We ran r2SCAN meta-GGA on HoS [Fm-3m] (remark: 4f moments left out) and found that its net magnetic moment μ is 0.00 μ_B/atom.
We ran r2SCAN meta-GGA on BaMgSnWO6 [R3m] and found that its net magnetic moment μ is 0.00 μ_B/atom.